Simulation summary

| crystal | symmetry | case | functional | volume [Å³/atom] |
|---|---|---|---|---|
| Zn3MgNa2Rb2As4 | No. 42 | under an applied pressure of 3 GPa | r2SCAN+D3(BJ) | 22 |
| Ca3At4I2 | No. 2 | - | r2SCAN+D3(BJ) | 43 |
| CsKPdI3Cl | Pm | - | DFT-PBEsol | 41 |
| PdTeSe | No. 156 | - | rev-vdW-DF2 | 23 |